Calculations on the reaction H2O(g) → OH* + H* (dissociative adsorption) at two bonded surface atoms (bare Si and bare Si) on otherwise H-covered Si(110) (1.25 nm² cell) with RPBE//r2SCAN+rVV10 (remark: r2SCAN+rVV10 missed its lab check on barriers) yield an activation energy from the adsorbed state of 0.53 eV, an ETS relative to separated reactants of 0.11 eV and an Ea,rev of 2.36 eV. Calculations on the reaction Mo(MeCp)(CO)2(NO) → Mo(MeCp)(CO)(NO)* + CO (Mo(MeCp)(CO)2(NO) = dicarbonyl(methylcyclopentadienyl)(nitrosyl)molybdenum) on amorphous Si3N4 with 4.3 NH2 and 4.3 NH per nm² (1.16 nm² cell) with rev-vdW-DF2//r2SCAN+rVV10 (remark: r2SCAN+rVV10 missed its lab check on barriers; its edge-sharing tetrahedra may be unusually reactive; one patch of a glass that a learned potential made; the slab has a lower form) yield an activation barrier from the adsorbed state of 1.29 eV and an ETS relative to the separated reactants of 0.53 eV. Calculations on the reaction aniline → NHPh* + H* (dissociative adsorption) on clean Co(0001) (0.84 nm² cell) with RPBE//r2SCAN+rVV10 (remark: r2SCAN+rVV10 missed its lab check on barriers) yield an activation energy from the adsorbed state of 0.84 eV, an ETS relative to separated reactants of 1.07 eV, an Ea,rev of 0.44 eV and an overall activation energy, largest rise from any state to a later one of 1.07 eV. With ωB97M-V//r2SCAN+rVV10, we obtain for the reaction GaCl3(g) + H* → GaCl2* + HCl(g) (exchange with a surface group; the molecule's Cl atom bonds to the surface group's H atom, and the rest of the molecule stays on the surface) at a surface Al atom on AlN(0001):H (H on three top atoms in four, 1.00 nm² cell) (remark: not checked against measurements) an activation energy from the adsorbed state of 1.96 eV and an ETS relative to separated reactants of -0.20 eV. Calculations on the etch step (*O)SiF3 + HCl(g) → *OH + SiClF3(g) (HCl breaking the last Si-O back bond; once the site has reacted with 2 HF) on α-cristobalite SiO2(101) with 4.9 ≡Si-OH per nm² (one OH per surface Si bearing it) (1.63 nm² cell) with HSE06-D3(BJ)//r2SCAN+rVV10 (remark: r2SCAN+rVV10 missed its lab check on barriers) yield an activation energy from the adsorbed state of 1.48 eV, a transition state energy with respect to the separated reactants of 0.99 eV and a barrier for the reverse step, starting from the adsorbed products of 0.87 eV. With ωB97M-V//r2SCAN+rVV10, we obtain for the reaction O-H* + Ti(OiPr)4 → O-Ti(OiPr)3* + iPrOH (first ligand exchange) on hydroxylated m-HfO2(001) with 7.6 bridging OH groups per nm² (1.06 nm² cell) (remark: r2SCAN+rVV10 missed its lab check on barriers; a lower path may exist; crowded by its periodic images) an activation energy from the adsorbed state of 0.46 eV, an ETS relative to separated reactants of -2.21 eV and a ΔE‡_rev (adsorbed products) of 0.71 eV. Calculations on the reaction Al-O + HF → Al-F + H-O of one molecule with one Al-O bond in Al2O3 in non-crystalline form (at one 1.88 Å bond picked for a low transition state, with the attacked Al bonded to 5 O, and the leaving O to 3 Al at angles of 94° and 131° to the bond) with r2SCAN+rVV10 (remark: barely checked against measurements; a learned potential made the glass; other bonds change too; probably about 0.2 eV too low, to judge by coupled cluster on molecules; the search is unsure in glasses with a metal; includes the molecule's move from another atom, where it may react more easily; next to no barrier is left with zero-point energy) yield an activation energy relative to the molecule's lowest-energy state next to the bond of 0.05 eV. With rev-vdW-DF2//r2SCAN+rVV10, we obtain for the reaction Cl* + H* → HCl(g) (recombinative desorption) at neighbouring atoms of two dimers in one row (Ge-Cl and Ge-H) on otherwise clean Si(001)-2×1, with its top three layers of Ge (2.36 nm² cell) (remark: r2SCAN+rVV10 missed its lab check on barriers; a state with two lone dangling bonds may have a lower, spin-polarized form) an activation energy of 1.05 eV and a ΔE‡_overall, largest rise from any state to a subsequent one, desorption step included of 1.39 eV. Calculations on the reaction SiH3* + H* → SiH2* + H2(g) (elimination from an adsorbed fragment; the group's H leaves with the other site's H) at an atom of a step's edge and the lower terrace's nearest (Si-SiH3 and C-H) on otherwise H-covered 4H-SiC(000-1) with bilayer steps (2.62 nm² cell) with RPBE//r2SCAN+rVV10 (remark: not checked against measurements) yield an activation energy of 3.11 eV and a ΔE‡_rev (adsorbed products) of 2.37 eV. Calculations on the etch step (*Ge)2(*GeH)GeH + HF(g) + H2O(g) → (*Ge)2GeHF + *GeH2 + H2O(g) (HF breaking the Ge-Ge dimer bond, with H2O as the proton's relay) on Ge(100)-(2×1), with one H on each dimer atom (1.28 nm² cell) with r2SCAN+rVV10 (remark: this method missed its lab check on barriers) yield an activation energy from the adsorbed state of 1.46 eV, a TS energy relative to isolated reactants of 0.70 eV and a ΔE‡_rev (adsorbed products → TS) of 1.40 eV. Calculations on the reaction BuCHCH2 → C6H11* + H* (by C-H scission; BuCHCH2 = 1-hexene) on bare Ru(0001) (1.01 nm² cell) with rev-vdW-DF2//r2SCAN+rVV10 (remark: r2SCAN+rVV10 missed its lab check on barriers) yield an activation barrier from the adsorbed state of 0.26 eV and an ETS relative to the separated reactants of -1.50 eV. With rev-vdW-DF2//r2SCAN+rVV10, we obtain for the reaction Al (adatom) + Si (top layer) → Al (top layer) + Si (adatom) (an adatom's exchange into the top layer) on clean Si(001)-(2×1) under +3.0% biaxial strain (2.51 nm² cell) (remark: not checked against measurements; a bare dimer is flat rather than buckled in some state; its electronic state is in doubt; on this stretched face a flat dimer may be lower) an activation energy of 0.85 eV and an Ea,rev of 0.36 eV. With optB88-vdW//r2SCAN+rVV10, we obtain for the reaction MoCl5 → MoCl5* (between the inhibitors) at a full inhibitor layer of butanethiol (bound by BuSH → C4H9S* + ½ H2; 5.9 per nm²), less one molecule per cell, on clean Mo(110) (1.54 nm² cell) (remark: not checked against measurements; the adsorbed precursor is ionized, so this holds only at about one per cell; the inhibitors move aside, over an unknown barrier; the top may be a constrained point on the way into the layer) an activation barrier from the adsorbed state of 0.57 eV. With RPBE//r2SCAN+rVV10, we obtain for the etch step *OH + *OH → *O + H2O(g) (H2O forming from OH and a neighbouring OH; once the site has reacted with 2 HF) on (110)-oriented rutile TiO2 with a bare surface (1.15 nm² cell) (remark: not checked against measurements; sensitive to the slab's thickness; the initial surface may have a lower form) an activation energy of 1.10 eV and a barrier for the reverse step, starting from the adsorbed products of 0.81 eV. Calculations on the reaction Si-O + H2O → Si-OH + H-O of one molecule with one Si-O bond in CaMgSi2O6 in non-crystalline form (mean over 3 typical bonds) with r2SCAN+rVV10 (remark: barely checked against measurements; a learned potential made the glass; probably about 0.2 eV too low, to judge by coupled cluster on molecules; the search is unsure in glasses with a metal; at some sites the attacked bond doesn't fully break; includes the molecule's move from another atom, where it may react more easily; at some sites a higher saddle may lie on the way) yield an activation energy relative to the molecule's lowest-energy state next to the bond of 1.30 eV. Calculations on the reaction Si-O + H2O → Si-OH + H-O of one molecule with one Si-O bond in amorphous ZrSiO4 (at one 1.67 Å bond picked for a low transition state, with the attacked Si bonded to 4 O, and the leaving O to 1 Si and 2 Zr at angles of 98° and 105° to the bond) with r2SCAN on r2SCAN+rVV10 geometries (remark: barely checked against measurements; a learned potential made the glass; other bonds change too; probably about 0.2 eV too low, to judge by coupled cluster on molecules; the search is unsure in glasses with a metal; includes the molecule's move from another atom, where it may react more easily) yield an activation energy relative to the molecule's lowest-energy state next to the bond of 0.71 eV.